Relaxed structures from a DFT study of these cases:
- interstitial C in Al3Zr (I4/mmm)
- interstitial C next to a vacancy of Zr in Al3Zr (I4/mmm)
- interstitial C next to a vacancy of Al in Al3Zr (I4/mmm)
- off-center C on Al's site in Al3Zr (I4/mmm)

They can include metastable forms and reference structures, such as a clean host or a free molecule. Learned potentials proposed many of the starting structures, and made any amorphous part.

A periodic cell (Al149CZr50), relaxed in r2SCAN:
200
Lattice="10.0055 -10.0055 -8.6106 10.0055 10.0055 8.6106 -10.0055 -10.0055 8.6106" pbc="T T T"
Zr 10.003 -10.003 -6.569
Al 8.002 -8 -6.456
Al 6.003 -12.007 -4.323
Al 7.998 -10.004 -4.313
Al 6.005 -8.002 -4.308
Al 9.996 -8.011 -4.309
Al 8.004 -6.002 -4.305
Al 11.994 -6.02 -4.308
Al 6.006 -10.007 -2.157
Al 9.993 -10.014 -2.154
Al 6.003 -6.002 -2.163
Al 9.997 -6.013 -2.164
Zr 4.013 -12.007 -2.047
Zr 7.997 -12.007 -2.044
Zr 4.008 -8.01 -2.046
Zr 8 -8.008 -2.045
Zr 3.995 -3.997 -2.044
Zr 8.008 -4.001 -2.045
Zr 12.003 -4.02 -2.045
Al 16.123 -2.001 -0.133
Al 0.018 -17.997 -0.005
Al 2.008 -15.999 0.001
Al 0.009 -14 0.003
Al 4.011 -14.002 0.012
Al 2.017 -12.007 0.01
Al 6.006 -12.007 0.024
Al 0.009 -10.013 0.003
Al 4.011 -10.011 0.012
Al 8 -10.009 0.012
Al 2.008 -8.014 0.001
Al 6.003 -8.005 0.001
Al 10 -8.008 0.004
Al 0.018 -6.016 -0.005
Al 4.002 -6.001 -0.004
Al 8.003 -6 -0.004
Al 12 -6.016 0
Al 1.988 -4 -0.008
Al 6.001 -3.999 -0.005
Al 10.007 -4.004 -0.001
Al 14.001 -4.031 0
Al 4.002 -2.001 -0.004
Al 8.006 -2.001 -0.002
Al 12.023 -2.001 -0.004
Zr 0.002 -16.003 2.046
Zr 0.002 -8.01 2.046
Zr 4.001 -7.995 2.042
Zr 8.007 -7.989 2.041
Zr -0.003 -4.005 2.042
Zr 3.996 -3.998 2.038
Zr 8.006 -3.997 2.04
Zr 12.01 -4.003 2.039
Zr 3.996 -0.004 2.038
Zr 8.006 -0.005 2.04
Zr 12.01 0.001 2.039
Zr 16.018 -0.009 2.007
Zr 0.007 -12.007 2.05
Zr 4.023 -12.007 2.089
Zr 7.997 -12.007 2.093
Al 1.99 -2.001 2.143
Al 14.01 -2.001 2.117
Al -1.997 -14.002 2.164
Al 2.009 -14.008 2.166
Al -1.997 -10.011 2.164
Al 2.009 -10.005 2.166
Al 6.011 -9.988 2.194
Al 10.001 -10.002 2.183
Al -2.003 -6.008 2.154
Al 1.998 -6.001 2.153
Al 6.001 -5.992 2.157
Al 10.009 -5.998 2.161
Al -1.987 -2.001 2.161
Al 6.001 -2.001 2.157
Al 10.009 -2.001 2.16
Al 1.998 1.998 2.153
Al 6.001 1.99 2.157
Al 10.009 1.996 2.161
Al 14.014 2.004 2.162
Al 3.988 -14.061 4.289
Al -4.002 -14.003 4.309
Al 0.004 -14.01 4.307
Al -1.996 -12.007 4.308
Al 2.002 -12.007 4.313
Al -4.002 -10.01 4.309
Al 0.004 -10.003 4.307
Al 3.988 -9.953 4.289
Al 8.031 -9.938 4.31
Al -2.001 -8.006 4.306
Al 1.989 -7.987 4.303
Al 6.003 -7.957 4.289
Al 10.02 -7.98 4.308
Al -4 -6.006 4.303
Al -0.009 -5.997 4.302
Al 3.992 -5.982 4.3
Al 8.012 -5.983 4.3
Al 12.016 -5.995 4.305
Al -2.007 -4.003 4.297
Al 1.992 -3.997 4.3
Al 6.002 -3.996 4.3
Al 10.013 -3.995 4.301
Al 14.019 -3.999 4.294
Al -0.002 -2.001 4.302
Al 3.995 -2.001 4.299
Al 8.007 -2.001 4.301
Al 12.018 -2.001 4.297
Al 1.992 -0.006 4.3
Al 6.002 -0.006 4.3
Al 10.013 -0.007 4.301
Al 14.019 -0.004 4.294
Al 3.992 1.98 4.3
Al 8.012 1.981 4.3
Al 12.016 1.993 4.305
Al 6.003 3.955 4.289
Al 10.02 3.978 4.308
Al 14.006 4.005 4.309
Al 6.11 -12.007 4.38
Al -4.002 -12.007 6.448
Al 0.01 -12.007 6.448
Al 3.956 -12.007 6.42
C 5.977 -12.007 6.432
Al -4.002 -8.006 6.447
Al -0.008 -7.995 6.446
Al 3.995 -3.991 6.448
Al 8.01 -3.992 6.446
Al 3.995 -0.011 6.448
Al 8.01 -0.01 6.446
Al 8.038 -7.975 6.451
Al 12.012 -7.996 6.457
Al 3.957 -7.942 6.45
Al -4 -4 6.454
Al -0.012 -3.994 6.456
Al 12.019 -3.994 6.453
Al 12.019 -0.008 6.453
Al 3.957 3.94 6.45
Al 8.038 3.973 6.451
Al 12.012 3.994 6.457
Zr -6.01 -10.011 6.566
Zr -1.997 -10.007 6.565
Zr 1.998 -9.987 6.565
Zr 10.015 -9.973 6.568
Zr 5.969 -9.874 6.553
Zr -5.997 -5.997 6.564
Zr -2.006 -5.999 6.566
Zr 1.982 -5.981 6.569
Zr 6.006 -5.992 6.563
Zr 10.018 -5.984 6.565
Zr 1.991 -2.001 6.568
Zr 6.003 -2.001 6.564
Zr 10.015 -2.001 6.563
Zr 1.982 1.979 6.569
Zr 6.006 1.99 6.563
Zr 10.018 1.981 6.565
Zr 5.969 5.872 6.553
Zr 10.015 5.971 6.568
Al -8.017 -10.008 8.602
Al -4.004 -10.008 8.606
Al 0.002 -10.004 8.609
Al 3.995 -9.977 8.611
Al 8.019 -9.952 8.587
Al -6.004 -8.007 8.606
Al -2.002 -8.008 8.606
Al 1.995 -7.992 8.611
Al 5.997 -7.952 8.638
Al -4.002 -6.003 8.612
Al -0.005 -6 8.615
Al 3.997 -5.983 8.612
Al 8.01 -5.985 8.611
Al -2.005 -3.999 8.623
Al 1.992 -3.994 8.62
Al 6.003 -3.993 8.613
Al -0.014 -2.001 8.624
Al 3.998 -2.001 8.614
Al 8.01 -2.001 8.611
Al 1.992 -0.008 8.62
Al 6.003 -0.009 8.613
Al 3.997 1.981 8.612
Al 8.01 1.982 8.611
Al 5.997 3.95 8.638
Al 8.019 5.949 8.587
Al 9.929 8.004 8.571
Zr 6.012 6.012 10.618
Zr -6.004 -6.013 10.652
Zr -1.999 -6.018 10.652
Zr 2.002 -6.003 10.657
Zr 6.003 -5.989 10.665
Zr 1.992 -2.001 10.666
Zr 6.004 -2.001 10.659
Zr 2.002 2 10.657
Zr 6.003 1.987 10.665
Al -3.995 -4.019 10.805
Al -0.005 -4.006 10.794
Al 3.997 -3.996 10.782
Al 3.997 -0.006 10.782
Al 4.008 3.999 10.773
Al -1.975 -4.069 12.921
Al 1.996 -4.001 12.925
Al 3.994 -2.001 12.922
Al 1.996 -0.001 12.925
Al 4.001 1.998 12.92
Al -0.024 -2.001 12.971
Al 1.957 -2.001 15.068
